DFT results

Compound & Symmetry & System & Theory & Remark & Result \\
\hline
Mo$_3$Al & Pm$\bar{3}$n, No. 223 & one C atom captured by the Al monovacancy, C next to 6 Mo & r²SCAN & rough, from a coarse k-mesh & Ω$_{rel}$ -5.0 Å^3 \\
β-Ga$_2$O$_3$ & - & defect pair of Cl substituting for O and Zn substituting for Ga, in its lowest form at each charge & HSEsol & not checked against measurements & relaxation volume in charge state 0 10.5 Å^3; slope of the defect formation energy versus biaxial strain in the (001) plane (tensile positive) for charge state 0 -148 meV/%; dE_f/dε (uniaxial stress ∥ [100], tensile ε > 0, q = 0) -20 meV/% \\